r2SCAN+rVV10 run on wurtzite GaN with Sc on 41.7% of the cation sites, (0001) film at +1% biaxial strain, one quasi-random Ga28Sc20N48 cell, lowest unconstrained path found for polarization reversal in 48 formula units finished: transition-state volume per cation = 25.19 Å3, c/a (TS) = 1.525, computed bandgap energy (at the transition state) = 2.58 eV
rev-vdW-DF2//PBE0-D3(BJ) run on the gas-phase reaction Rh(EtCp)(chd) → Rh(cyclo[CH2CHCHCHCHCH]) + cyclo[C(CH2CH3)CHCH2CHCH], chd: 1,3-cyclohexadiene (remark: the same calculation in ωB97M-V missed its lab check on main-group barriers; the saddle lies below the separated products; a bond opens before this saddle, over an unknown barrier) finished: one-step enthalpy of activation, 298 K = 241.1 kJ/mol
PBE0-D3(BJ)//ωB97X-D3(BJ) run on unimolecular decomposition of TaCl2Br(g) to TaClBr(g) and Cl(g) (remark: not checked against measurements; a ground state's spin is unsure) finished: bond strength (BDE, 0 K) = 4.72 eV
PBE0-D3(BJ)//ωB97X-D3(BJ) run on gaseous Zr(CF3)Cl3, name: trichloro(trifluoromethyl)zirconium (remark: not checked against measurements) finished: IE_v = 10.97 eV, IP_ad (cation rearranges during geometry optimization) = 9.50 eV, E(neutral) − E(anion) with both at the neutral equilibrium geometry = 1.51 eV, EA_adiab = 1.98 eV, E(neutral) − E(anion) at the anion's equilibrium geometry = 2.52 eV
PBE0-D3(BJ) on r2SCAN+rVV10 geometries run on SiOCN glass (H atomic fraction 11%, model stoichiometry Si40O40N18C10H14), reaction Si-O + H2 → Si-H + H-O of one molecule with one Si-O bond, at one 1.68 Å bond picked for a low transition state, with the attacked Si bonded to 2 O, 1 N and 1 C, and the leaving O to 2 Si at an angle of 153° to the bond (remark: barely checked against measurements; the glass is a bond-switching model; probably about 0.2 eV too low, to judge by coupled cluster on molecules) finished: ΔE‡ (relative to the separated gas molecule and glass) = 1.63 eV, barrier height from the molecule's lowest-energy configuration adjacent to the bond = 1.79 eV
optB88-vdW//r2SCAN+rVV10 run on amorphous HfO2 film surface with an areal OH density of 6.7/nm², reaction O-H* + Hf(NMe2)4 → O-Hf(NMe2)3* + HNMe2 (Hf(NMe2)4 = tetrakis(dimethylamido)hafnium) at a full inhibitor layer of iodoethane (bound by EtI → C2H5* + I*; 1.7 per nm²), less one molecule per cell,, 1.19 nm² supercell (remark: not checked against measurements; one patch of a glass that a learned potential made; other bonds change too) finished: saddle-point energy relative to the isolated reactants = -1.18 eV, reaction barrier from the adsorbed state = 0.44 eV, ΔE_TS = E_TS(with inhibitor) − E_TS(without inhibitor), best site on each surface = 0.83 eV, reaction energy with the products still adsorbed, referenced to the separated reactants = -2.31 eV, reaction energy from the separated reactants to the separated products = -1.54 eV
harmonic transition-state theory on rev-vdW-DF2 run on the reaction SiH2Br* → SiHBr* + H* on Si-terminated tetragonal WSi2(112) (remark: this method missed its lab check on barriers; the surface itself rearranges) finished: 200 °C forward rate constant, log10(k/s⁻¹) = 7.3, 300 °C forward rate constant, log10(k/s⁻¹) = 8.1, 400 °C forward rate constant, log10(k/s⁻¹) = 8.7, log10(k_rev/s⁻¹) at 300 °C, per site at unit coverages = 4.8
rev-vdW-DF2 run on the reaction CH3* → CH2* + H* on Hf/N-terminated HfN(100) (remark: this method missed its lab check; the program warned about an electronic state) finished: barrier height from the adsorbed reactant to the transition state = 1.55 eV
HSE run on monoclinic (P21/c) ZrO2 with S on 6.25% of the anion sites, Zr32O60S4 periodic cell, no epitaxial constraint, relaxed lattice (remark: not checked against measurements) finished: computed bandgap energy (counting any defect levels) = 3.36 eV
r2SCAN-D4//PBE0-D3(BJ) run on gas-phase reaction GaH2Cl → GaH + HCl (remark: not checked against measurements) finished: Δ‡H at 298 K (one step) = 203.7 kJ/mol
harmonic transition-state theory on RPBE//rev-vdW-DF2 run on reaction Mo((CH3)3CN)2(N(CH3)2)2* → Mo((CH3)3CN)2(N(CH3)2)* + N(CH3)2* on Mo(110) finished: 200 °C forward rate constant, log10(k/s⁻¹) = 6.5, 300 °C forward rate constant, log10(k/s⁻¹) = 7.7, 400 °C forward rate constant, log10(k/s⁻¹) = 8.5, log10(k_rev/s⁻¹) at 300 °C, per site at unit coverages = -3.6, log10 of the probability of reaction per surface impingement from the gas at 300 °C = -11.9
HSE run on cubic Y2O3 (Ia-3), Al on Y's site, in its lowest form at each charge (remark: not checked against measurements) finished: (0/1+) defect level above the top of the valence band = 0.87 eV, d(E_T − E_V)/dp, +1/0 level = -11 meV/GPa, pressure coefficient of E_C − ε(+1/0) = 39 meV/GPa
HSE run on CsCl-type LiPd (Pm-3m), r2SCAN structure finished: ρ₀ × λ, isotropic constant electron mean free path = 10.8 ×10⁻¹⁶ Ω m²
r²SCAN run on chlorine substituting for oxygen in amorphous indium gallium zinc oxide (In:Ga:Zn = 1:3:6), charge -1, as a chloride ion, with two electrons trapped near it, with Cl bonded to In at 2.69 Å, In at 2.69 Å, Zn at 2.79 Å, In at 2.92 Å, In at 2.98 Å (remark: a learned potential made the glass) finished: highest harmonic vibrational frequency of the defect atoms (host fixed) = 214 1/cm, net Bader charge of that chlorine atom = -0.71 e
scalar-relativistic r2SCAN run on isolated neutral P–As diatomic system, positive sign corresponds to δ+ on As, lowest electronic state obtained finished: dipole moment at a separation of 0.5 Å = -2.57 D, dipole moment at a separation of 0.6 Å = 0.10 D, dipole moment at a separation of 0.7 Å = 1.32 D, dipole moment at a separation of 0.8 Å = 1.12 D, dipole moment at a separation of 0.9 Å = 0.78 D, dipole moment at a separation of 1 Å = 0.44 D
one-shot HSE06 on r2SCAN+rVV10 orbitals and geometries run on free-standing (112) slab of tetragonal (P42/nmc) Hf0.5Zr0.5O2 with 8 cation layers, Miller indices referred to a 3.6 × 3.6 × 5.2 Å cell, alternating Hf and Zr planes, 2 O each replaced by 2 F per surface per 37 Å² cell (remark: not checked against measurements; the k-mesh can miss a band edge) finished: bulk-referenced electron affinity (average of the two surfaces) = 4.13 eV
r2SCAN+rVV10 run on WCl5 on NH-terminated TiN(111), with 1 ML NH in the next-layer N sites, adsorbed without dissociation, 1.08/nm² (remark: an idealized termination) finished: net Bader charge of the adsorbate = -0.76 e, Δφ upon adsorption = 2.66 eV, unsigned net spin moment of the adsorbate by Hirshfeld population analysis = 1.87 Bohr magnetons
optB88-vdW//rev-vdW-DF2 run on the reaction MoF5* → MoF4* + F* on Si-terminated Mo5Si3(110) (remark: this method puts whole depositions too far uphill) finished: reaction energy with each species adsorbed separately = -0.16 eV
GGA-PBEsol run on bcc Mo(110) / Ti-terminated Mn5Si3-type Ti5Si3(10-10) junction, stack order bottom → top, 11:2 coincidence-lattice match, strained by at most 1.1%, twist angle 8° between consecutive crystals' close-packed rows (remark: the same calculation in r2SCAN missed its lab check; an idealized interface) finished: interfacial work of adhesion, Ti5Si3 overlayer on Mo = 4.48 J m⁻²
ωB97M-V//ωB97X-D3(BJ) run on gas-phase dissociation MoMe(CO)2⁻ → Mo(CO)2 + CH3⁻ (remark: not checked against measurements; a ground state's spin is unsure) finished: ΔE of dissociation at 0 K = 4.05 eV
ωB97M-V without VV10//ωB97X-D3(BJ) run on gaseous ZnEt2(NMe3), name: diethyl(trimethylamine)zinc finished: dipole moment = 4.03 D
HSE06 on r2SCAN geometries run on amorphous-phase InGaZnO4, In atom (bonded to 5 O; 3.13 Å from the defect) at an O vacancy holding one H (charge +1; as H on metal; the missing O was bonded to 3 In; nearest metals In at 2.0 Å, In at 2.1 Å, In at 2.3 Å, Zn at 3.1 Å and In at 3.1 Å) (remark: such values missed their lab check, which had only other elements; a learned potential made the glass) finished: QCC C_Q for In-115 = 212 MHz
GGA-PBEsol run on CoSi2 (Fm-3m), C1 fluorite lattice, fully relaxed shear along [100] on the (001) plane (remark: past the first instability in r2SCAN) finished: τ_true at shear strain γ = 21% = 9.63 GPa, τ_true at shear strain γ = 24.5% = 10.7 GPa, τ_true at shear strain γ = 27.1% = 11.8 GPa, τ_true at shear strain γ = 28% = 11.7 GPa, τ_true at shear strain γ = 28.9% = 11.3 GPa, τ_true at shear strain γ = 29.8% = 10.8 GPa
r²SCAN run on In-Ga-Zn oxide (amorphous, 2:1:1 metal atomic ratio), O atom (bonded to 1 In and 2 Ga; 2.89 Å from the defect) at an O vacancy (charge 0; the missing O was bonded to 1 In, 1 Ga and 2 Zn; nearest metals In at 1.5 Å, Ga at 1.8 Å, Zn at 1.8 Å, Zn at 2.8 Å and Ga at 3.7 Å) (remark: not checked against measurements; a learned potential made the glass; with the core hole its sign may differ) finished: initial-state O 1s core-level binding energy shift relative to the O average in the defect-free film = -0.05 eV, initial-state O 1s core-level binding energy shift relative to the same atom in the defect-free structure = -0.11 eV
HSE06 ΔSCF on r2SCAN geometries run on amorphous indium gallium oxide with an atomic In:Ga ratio of 3:1, In atom (neighbours O at 2.13, 2.14, 2.16 and 2.18 Å; H at 1.77 Å; nearest metal In at 3.18 Å; 1.77 Å from the defect) at interstitial H (charge -1; as H on metal; nearest metals In at 1.8 Å, In at 2.0 Å, Ga at 3.3 Å, Ga at 3.4 Å and Ga at 3.5 Å) (remark: not checked against measurements; a learned potential made the glass; usually not the lowest form at this charge; includes a lasting rearrangement of the glass; without the cell's charged background, about 0.2 eV higher per unit of positive charge) finished: E_B(In 3d) − ⟨E_B(In 3d, defect-free film)⟩ = -0.12 eV
LAK on r2SCAN geometries run on In-Ga-Zn oxide (amorphous, 1:1:2 metal atomic ratio), O atom (bonded to 1 Ga and 2 Zn at 1.84 to 1.97 Å), undefected host, quenched structure no. 3 (remark: such values missed their lab check; a learned potential made the glass) finished: C_Q(¹⁷O) = 5.84 MHz
transition-state theory with Eckart tunneling on PW6B95-D3(BJ)//ωB97X-D3(BJ) run on homogeneous gas-phase protolytic reaction between MoOCl3 and HI producing MoOCl2I and HCl (remark: the same calculation in ωB97M-V missed its lab check on rates) finished: log₁₀ of the second-order rate constant (cm³ molecule⁻¹ s⁻¹) in the infinite-pressure limit at 100 °C = -13.3, log₁₀ of the second-order rate constant (cm³ molecule⁻¹ s⁻¹) in the infinite-pressure limit at 200 °C = -13.3, log₁₀ of the second-order rate constant (cm³ molecule⁻¹ s⁻¹) in the infinite-pressure limit at 300 °C = -13.3, log₁₀ of the second-order rate constant (cm³ molecule⁻¹ s⁻¹) in the infinite-pressure limit at 400 °C = -13.3
r2SCAN+rVV10 run on Er-doped wurtzite GaN with Er on 41.7% of cation sites, 0 GPa, Ga28Er20N48 quasirandom supercell, single configuration finished: volumetric mass density = 7.595 g/cm3, effective polar phonon frequency (⊥ c) = 477 1/cm, effective polar phonon frequency along the c axis = 411 1/cm
LAK + Landauer transport run on the fcc Cu(111) / 3 atomic planes of Ta-terminated rock-salt TaN(111) / fcc Cu(111) junction, listed from the bottom up, matched at 13:9:13 surface cells, strained by up to 1.5%, each crystal's close-packed rows turned from the last one's by 14° then 14°, the two leads twinned (remark: the same calculation in r2SCAN missed its lab check on sharp joins of pure metals; an idealized interface) finished: area-normalized resistance = 0.983 fΩ m², R̄ = 52.3 %, G/A (Landauer) = 0.5317 ×10¹⁵ S/m²
ωB97M-V//r2SCAN+rVV10 run on H/Si(110) (1 H on each first-layer Si), PH3 adsorbed, 1.25 nm² supercell (remark: not checked against measurements) finished: energy of molecular adsorption, with negative values meaning bound = -0.18 eV
r²SCAN run on defect complex V_O + 2 H near the heterointerface of an amorphous HfO2 film on amorphous InGaZn4O7, 1.0 Å into the a-HfO2 from interface 1 (remark: one site in one model; one charge is only metastable; the passivant doesn't stay bonded at the defect; the defect moves or rebonds away from this site; its depth differs with its charge; the same calculation in HSE06 missed its lab check) finished: thermodynamic charge-state transition energy (+4/0) measured from the valence band top of amorphous InGaZn4O7 = 2.17 eV
PBE0-D3(BJ)//ωB97X-D3(BJ) run on the gas-phase dissociative ionization e⁻ + GaMe2(nPr) → GaMe2 + nPr⁺ (rearranged) + 2 e⁻ (remark: not checked against measurements) finished: thermochemical threshold at 0 K = 10.13 eV